[DFT-PBEsol] AlBAs2 (11-20) surface in R3m, film thickness 9.2 Å: surface formation energy = 0.62 J/m^2
[DFT-HSE06] NiB4 (11-20) surface in R-3m, film thickness 8.7 Å (remark: doubtful: it includes the strain energy of another functional's geometry): surface formation energy = 2.56 J/m^2
[DFT-r2SCAN] RhPdNiAl in F-43m, (110) surface, 4.2 Å film (remark: doubtful: it includes the strain energy of another functional's geometry): surface formation energy = 1.83 J/m^2
[SOGGA] Ba2NiCu (11-20) surface in R3m, film thickness 8.6 Å (remark: doubtful: it includes the strain energy of another functional's geometry): surface formation energy = 0.60 J/m^2
[EAM (force field)] TaW3 (010) surface in Immm, film thickness 6.7 Å: surface formation energy = 2.41 J/m^2
[WC] LaCoSb2 (100) surface in P4/nmm, film thickness 10.9 Å (remark: doubtful: it includes the strain energy of another functional's geometry): surface formation energy = 1.07 J/m^2
[r2SCAN+SOC] LaZnPS (11-20) surface in R-3m, film thickness 8.6 Å (remark: doubtful: it includes the strain energy of another functional's geometry): surface formation energy = 0.52 J/m^2
[DFT-HSE06] Cr3Rh4 (001) surface in C2/m, film thickness 11.6 Å (remark: doubtful: it includes the strain energy of another functional's geometry): surface formation energy = 2.31 J/m^2
[DFT-r2SCAN] CdSnO2 (100) surface in P21/m, film thickness 11.9 Å: surface formation energy = 0.60 J/m^2
[DFT (LDA)] YScCu2 (110) surface in P4/mmm, film thickness 9.4 Å (remark: doubtful: it includes the strain energy of another functional's geometry): surface formation energy = 1.54 J/m^2
[DFT-r2SCAN] TmSeO3Cl (010) surface in Pnma, film thickness 6.9 Å: surface formation energy = 0.45 J/m^2
[DFT-PBEsol] YbNi2P2 (100) surface in I4/mmm, film thickness 7.7 Å: surface formation energy = 1.68 J/m^2
[DFT-PBEsol] MnRhCoGa (110) surface in F-43m, film thickness 4.1 Å: surface formation energy = 2.19 J/m^2
[DFT-PBEsol] Sc3MoN4 in P2/c, (110) surface, 7.9 Å film: surface formation energy = 2.21 J/m^2
[DFT-PBEsol] KNaRu2O6 in C2/c, (001) surface, 13.7 Å film (remark: not the ground state): surface formation energy = 0.33 J/m^2
[MS-PBEl] BaPdSi3 (100) surface in I4mm, film thickness 6.6 Å (remark: doubtful: it includes the strain energy of another functional's geometry): surface formation energy = 0.75 J/m^2
[DFT-PBEsol] CdHg2Zn2Se5 in Imm2, (010) surface, 8.3 Å film: surface formation energy = 0.28 J/m^2
[DFT-HSE06] TiRuRhAl (110) surface in F-43m, film thickness 10.6 Å (remark: doubtful: it includes the strain energy of another functional's geometry): surface formation energy = 2.86 J/m^2
[DFT-PBEsol] LaAu2ZnAl2 in P-3m1, (11-20) surface, 4.4 Å film: surface formation energy = 1.13 J/m^2
[DFT (LDA)] AgAl3 (100) surface in P4/nmm, film thickness 10.1 Å (remark: doubtful: it includes the strain energy of another functional's geometry): surface formation energy = 1.12 J/m^2
[PET-OMat-S (machine-learned potential)] Ti2Ir (100) surface in I4/mmm, film thickness 7.6 Å: surface formation energy = 2.51 J/m^2
[AM05] LiSrP (11-20) surface in P63/mmc, film thickness 4.3 Å (remark: doubtful: it includes the strain energy of another functional's geometry): surface formation energy = 0.76 J/m^2
[BLYP] BaRh2Sn (10-10) surface in P63/mmc, film thickness 3.9 Å (remark: doubtful: it includes the strain energy of another functional's geometry): surface formation energy = 0.94 J/m^2
[DFT-HSE06] IrRhZnAl (110) surface in F-43m, film thickness 8.4 Å (remark: doubtful: it includes the strain energy of another functional's geometry): surface formation energy = 2.27 J/m^2
[DFT (LDA)] ZrAu (110) surface in P4/mmm, film thickness 10.7 Å (remark: doubtful: it includes the strain energy of another functional's geometry): surface formation energy = 1.69 J/m^2
[DFT-r2SCAN] Al4PAs2Sb (100) surface in I-42m, film thickness 5.7 Å: surface formation energy = 0.53 J/m^2
[DFT-HSE06] Ti5PtZn2 (100) surface in I4/mmm, film thickness 7.6 Å (remark: doubtful: it includes the strain energy of another functional's geometry): surface formation energy = 1.89 J/m^2
[PET-OMAD-S (machine-learned potential)] ZrPdAg (110) surface in I4mm, film thickness 9.8 Å: surface formation energy = 1.46 J/m^2
[HSEsol] Sc6GeSe2S3 (010) surface in C2/m, film thickness 5.6 Å (remark: doubtful: it includes the strain energy of another functional's geometry): surface formation energy = 1.02 J/m^2
[MACE-MPA-0 (machine-learned potential)] MgCd5Te6 in Cm, (010) surface, 13.7 Å film: surface formation energy = 0.17 J/m^2
[DFT-HSE06] Hf2Rh2Au (100) surface in P4/mbm, film thickness 7.4 Å (remark: doubtful: it includes the strain energy of another functional's geometry): surface formation energy = 1.89 J/m^2
[DFT-r2SCAN] BaPd2Ge in P63/mmc, (11-20) surface, 10.9 Å film: surface formation energy = 0.87 J/m^2